Calculations on an In atom (with a share of the trapped electrons; neighbours O at 2.10, 2.25, 2.26 and 2.30 Å; nearest metal In at 2.74 Å; 1.98 Å from the defect) at an O vacancy with one H 3.9 Å away (charge -1; as H on metal; the missing O was bonded to 2 In and 1 Ga; the metals nearest to the vacant site are In at 1.6 Å, In at 2.0 Å, In at 2.9 Å, In at 3.5 Å and Ga at 3.5 Å) in amorphous InGaZnO4 of low density (5.24 g/cm³) with LAK on r2SCAN geometries (remark: such values missed their lab check, which had only other elements; a learned potential made the glass; metals trap two of the electrons, and in HSE06 such forms are almost never as stable as charge +1) yield a ¹¹⁵In quadrupolar coupling constant C_Q of -383 MHz and an electric-field-gradient (EFG) asymmetry η of 0.32.
Calculations on an In atom (bonded to 6 O; 3.06 Å from the defect) at interstitial H (charge -1; as a hydroxyl; nearest metals In at 2.7 Å, In at 2.8 Å, In at 2.8 Å, In at 3.0 Å and In at 3.0 Å) in amorphous phase of In-Ga-Zn-O with 10:1:1 cation stoichiometry with DFT-r2SCAN (remark: such values missed their lab check, which had only other elements; a learned potential made the glass; metals trap two of the electrons, and in HSE06 such forms are almost never as stable as charge +1; includes a lasting rearrangement of the glass) yield a ¹¹⁵In quadrupolar coupling constant C_Q of 187 MHz and an electric-field-gradient (EFG) asymmetry η of 0.89.
With LAK on r2SCAN geometries, we obtain for an In atom (bonded to 5 O at 2.06 to 2.24 Å) in amorphous In-Ga oxide (In:Ga = 1:1) (defect-free, quenched sample 5) (remark: such values missed their lab check, which had only other elements; a learned potential made the glass) a ¹¹⁵In quadrupolar coupling constant C_Q of 223 MHz.
With DFT-r2SCAN, we obtain for an In atom (bonded to 6 O; 2.92 Å from the defect) at interstitial H (charge +1; as a hydroxyl; nearest metals Ga at 2.3 Å, In at 2.6 Å, In at 2.7 Å, In at 2.9 Å and In at 2.9 Å) in amorphous phase of In-Ga-Zn-O with 2:3:1 cation stoichiometry (remark: such values missed their lab check, which had only other elements; a learned potential made the glass) a ¹¹⁵In quadrupolar coupling constant C_Q of -207 MHz and an electric-field-gradient (EFG) asymmetry η of 0.48.
Calculations on an In atom (bonded to 5 O at 2.06 to 2.23 Å) in amorphous phase of In-Ga-Zn-O with 3:2:1 cation stoichiometry (defect-free, quenched sample 7) with LAK on r2SCAN geometries (remark: such values missed their lab check, which had only other elements; a learned potential made the glass) yield a ¹¹⁵In quadrupolar coupling constant C_Q of -113 MHz.
Calculations on an In atom (bonded to 5 O; 3.04 Å from the defect) at interstitial H (charge +1; as a hydroxyl; nearest metals In at 2.5 Å, In at 2.6 Å, Zn at 2.7 Å, In at 2.8 Å and Zn at 2.9 Å) in amorphous indium-zinc oxide (2:1 In:Zn) with LAK on r2SCAN geometries (remark: such values missed their lab check, which had only other elements; a learned potential made the glass; the sign means little, as η is near 1) yield a ¹¹⁵In quadrupolar coupling constant C_Q of -115 MHz.
With LAK on r2SCAN geometries, we obtain for an In atom (bonded to 6 O; 2.82 Å from the defect) at interstitial H (charge +1; as a hydroxyl; nearest metals Zn at 2.2 Å, In at 2.5 Å, Zn at 2.5 Å, In at 2.5 Å and In at 2.6 Å) in amorphous phase of In-Ga-Zn-O with 5:1:6 cation stoichiometry (remark: such values missed their lab check, which had only other elements; a learned potential made the glass) a ¹¹⁵In quadrupolar coupling constant C_Q of -118 MHz.
Calculations on an In atom (bonded to 6 O; to 5 O without the defect; 3.92 Å from the defect) at interstitial H (charge -1; as H on metal; nearest metals Zn at 1.6 Å, Zn at 1.7 Å, Zn at 2.4 Å, Zn at 2.5 Å and In at 3.1 Å) in amorphous indium-zinc oxide (1:5 In:Zn) with LAK on r2SCAN geometries (remark: such values missed their lab check, which had only other elements; a learned potential made the glass; usually not the lowest form at this charge) yield a ¹¹⁵In quadrupolar coupling constant C_Q of -118 MHz.
With LAK on r2SCAN geometries, we obtain for an In atom (neighbours O at 2.06, 2.10, 2.11, 2.15 and 2.22 Å; nearest metal In at 3.14 Å; 2.58 Å from the defect) at interstitial H (charge +1; as a hydroxyl; nearest metals In at 2.6 Å, In at 2.6 Å, In at 2.6 Å, In at 2.8 Å and In at 3.4 Å) in amorphous indium-zinc oxide (5:1 In:Zn) (remark: such values missed their lab check, which had only other elements; a learned potential made the glass) a ¹¹⁵In quadrupolar coupling constant C_Q of 284 MHz and an electric-field-gradient (EFG) asymmetry η of 0.27.
Calculations on an In atom (bonded to 5 O at 2.07 to 2.27 Å) in amorphous phase of In-Ga-Zn-O with 1:2:1 cation stoichiometry (defect-free, quenched sample 5) with r2SCAN with semicore states (remark: such values missed their lab check, which had only other elements; a learned potential made the glass) yield a ¹¹⁵In quadrupolar coupling constant C_Q of 201 MHz.
Calculations on an In atom (bonded to 5 O; 3.58 Å from the defect) at interstitial H (charge -1; as a hydroxyl; nearest metals Ga at 2.3 Å, Ga at 2.4 Å, In at 2.6 Å, In at 2.8 Å and Ga at 3.0 Å) in amorphous indium-gallium oxide (2:1 In:Ga) with HSE06 on r2SCAN geometries (remark: such values missed their lab check, which had only other elements; a learned potential made the glass; it may ionize in a larger cell; metals trap two of the electrons, and in HSE06 such forms are almost never as stable as charge +1; includes a lasting rearrangement of the glass) yield a ¹¹⁵In quadrupolar coupling constant C_Q of 305 MHz.
With LAK on r2SCAN geometries, we obtain for an In atom (with a share of the trapped electrons; neighbours O at 2.11, 2.16, 2.27 and 2.48 Å; nearest metal In at 2.82 Å; 3.01 Å from the defect) at an O vacancy (charge 0; the missing O was bonded to 2 In, 1 Ga and 1 Zn; nearest metals Ga at 2.2 Å, Zn at 2.2 Å, In at 2.3 Å, In at 2.6 Å and In at 3.0 Å) in amorphous phase of In-Ga-Zn-O with 2:1:1 cation stoichiometry (remark: such values missed their lab check, which had only other elements; a learned potential made the glass; includes a lasting rearrangement of the glass) a ¹¹⁵In quadrupolar coupling constant C_Q of -376 MHz and an electric-field-gradient (EFG) asymmetry η of 0.62.
Calculations on an In atom (with a share of the trapped electrons; neighbours O at 2.09, 2.13 and 2.19 Å; nearest metal Zn at 2.59 Å; 1.83 Å from the defect) at an O vacancy (charge 0; the missing O was bonded to 2 In, 1 Ga and 1 Zn; nearest metals In at 1.8 Å, Zn at 1.9 Å, In at 2.3 Å, Zn at 3.2 Å and Ga at 3.2 Å) in amorphous In-Ga-Zn oxide (In:Ga:Zn = 1:3:2) with DFT-r2SCAN (remark: such values missed their lab check, which had only other elements; a learned potential made the glass; includes a lasting rearrangement of the glass; the sign means little, as η is near 1) yield a ¹¹⁵In quadrupolar coupling constant C_Q of 326 MHz and an electric-field-gradient (EFG) asymmetry η of 0.89.
Calculations on an In atom (bonded to 5 O at 2.09 to 2.31 Å) in amorphous In-Zn oxide (In:Zn = 1:3) (defect-free, quenched sample 6) with LAK on r2SCAN geometries (remark: such values missed their lab check, which had only other elements; a learned potential made the glass) yield a ¹¹⁵In quadrupolar coupling constant C_Q of -180 MHz.
With r2SCAN with semicore states, we obtain for an In atom (bonded to 5 O at 2.04 to 2.47 Å) in amorphous indium-zinc oxide (1:2 In:Zn) (defect-free, quenched sample 4) (remark: such values missed their lab check, which had only other elements; a learned potential made the glass) a ¹¹⁵In quadrupolar coupling constant C_Q of 184 MHz.
Calculations on an In atom (bonded to 6 O; 3.66 Å from the defect) at an O vacancy holding one H (charge -1; as H on metal; the missing O was bonded to 4 In; nearest metals In at 1.6 Å, In at 2.0 Å, In at 2.3 Å, In at 2.7 Å and In at 3.8 Å) in amorphous phase of In-Ga-Zn-O with 4:1:1 cation stoichiometry with LAK on r2SCAN geometries (remark: such values missed their lab check, which had only other elements; a learned potential made the glass; it may ionize in a larger cell; metals trap two of the electrons, and in HSE06 such forms are almost never as stable as charge +1) yield a ¹¹⁵In quadrupolar coupling constant C_Q of 146 MHz.
With HSE06 on r2SCAN geometries, we obtain for an In atom (neighbours O at 2.11, 2.19, 2.19, 2.24, 2.24, 2.38 and 2.51 Å; nearest metal Ga at 3.19 Å; 3.24 Å from the defect) at interstitial H (charge +1; as a hydroxyl; nearest metals Ga at 2.3 Å, Ga at 2.4 Å, In at 2.5 Å, Ga at 3.0 Å and In at 3.0 Å) in amorphous indium-gallium oxide (1:2 In:Ga) (remark: such values missed their lab check, which had only other elements; a learned potential made the glass) a ¹¹⁵In quadrupolar coupling constant C_Q of 276 MHz and an electric-field-gradient (EFG) asymmetry η of 0.45.
Calculations on an In atom (bonded to 5 O at 2.01 to 2.50 Å) in amorphous phase of In-Ga-Zn-O with 5:1:3 cation stoichiometry (defect-free, quenched sample 5) with LAK on r2SCAN geometries (remark: such values missed their lab check, which had only other elements; a learned potential made the glass) yield a ¹¹⁵In quadrupolar coupling constant C_Q of 320 MHz.
Calculations on an In atom (bonded to 6 O; 2.64 Å from the defect) at interstitial H (charge +1; as a hydroxyl; nearest metals Zn at 2.4 Å, Zn at 2.4 Å, In at 2.5 Å, In at 2.6 Å and Ga at 2.7 Å) in amorphous phase of In-Ga-Zn-O with 2:1:2 cation stoichiometry with DFT-r2SCAN (remark: such values missed their lab check, which had only other elements; a learned potential made the glass) yield a ¹¹⁵In quadrupolar coupling constant C_Q of -73 MHz and an electric-field-gradient (EFG) asymmetry η of 0.86.
Calculations on an In atom (bonded to 6 O; 3.27 Å from the defect) at interstitial H (charge -1; as H on metal; nearest metals Zn at 1.6 Å, Zn at 1.8 Å, Ga at 2.5 Å, Zn at 3.1 Å and In at 3.2 Å) in amorphous In-Ga-Zn oxide (In:Ga:Zn = 1:3:6) with HSE06 on r2SCAN geometries (remark: such values missed their lab check, which had only other elements; a learned potential made the glass; usually not the lowest form at this charge) yield a ¹¹⁵In quadrupolar coupling constant C_Q of -120 MHz.
Calculations on an In atom (bonded to 5 O; 3.92 Å from the defect) at interstitial H (charge -1; as a hydroxyl; nearest metals In at 2.7 Å, In at 2.8 Å, In at 2.9 Å, In at 3.2 Å and In at 3.7 Å) in In2O3 with an amorphous structure with DFT-r2SCAN (remark: such values missed their lab check, which had only other elements; a learned potential made the glass; metals trap two of the electrons, and in HSE06 such forms are almost never as stable as charge +1) yield a ¹¹⁵In quadrupolar coupling constant C_Q of -142 MHz and an electric-field-gradient (EFG) asymmetry η of 0.42.
Calculations on an In atom (bonded to 6 O; 3.05 Å from the defect) at an O vacancy holding one H (charge -1; as H on metal; the missing O was bonded to 3 In and 1 Ga; nearest metals Ga at 1.6 Å, In at 1.8 Å, In at 2.3 Å, In at 2.7 Å and In at 3.4 Å) in amorphous phase of In-Ga-Zn-O with 3:1:1 cation stoichiometry with HSE06 on r2SCAN geometries (remark: such values missed their lab check, which had only other elements; a learned potential made the glass; metals trap two of the electrons, and in HSE06 such forms are almost never as stable as charge +1) yield a ¹¹⁵In quadrupolar coupling constant C_Q of -365 MHz.
Calculations on an In atom (bonded to 6 O; 2.69 Å from the defect) at interstitial H (charge +1; as a hydroxyl; nearest metals Zn at 2.5 Å, Zn at 2.5 Å, Zn at 2.6 Å, In at 2.7 Å and In at 3.2 Å) in amorphous phase of In-Ga-Zn-O with 2:1:3 cation stoichiometry with DFT-r2SCAN (remark: such values missed their lab check, which had only other elements; a learned potential made the glass; includes a lasting rearrangement of the glass) yield a ¹¹⁵In quadrupolar coupling constant C_Q of 292 MHz and an electric-field-gradient (EFG) asymmetry η of 0.32.
Calculations on an In atom (bonded to 5 O at 2.03 to 2.54 Å) in amorphous indium-zinc oxide (1:1 In:Zn) (defect-free, quenched sample 5) with LAK on r2SCAN geometries (remark: such values missed their lab check, which had only other elements; a learned potential made the glass) yield a ¹¹⁵In quadrupolar coupling constant C_Q of 357 MHz.